Mo(110) (bare) against a-Si3N4 terminated by NH2 at 4.3 per nm² and NH at 4.3 per nm², initial uptake of MoCl5 after the inhibitor 1,2,4-triazole (100 Pa; a layer with a one-molecule gap in each cell wherever it stays), at 10 Pa precursor | transition-state theory on r²SCAN+rVV10 (no better than guessing on published processes) (remark: this method missed its lab check on sticking probabilities; first steps on ideal surfaces, not a film's selectivity; one patch of a glass that a learned potential made; the slab has a lower form; this approach missed its lab check on selectivity; uptake on Mo(110) may be too high; uptake on Si3N4 may be too high) | log10 of the uptake rate ratio of Mo(110) to Si3N4 at 250 °C: 0.0 | log10 of the uptake rate ratio of Mo(110) to Si3N4 at 400 °C: 0.1 | log10 of the uptake rate ratio of Mo(110) to Si3N4 at 550 °C: 0.5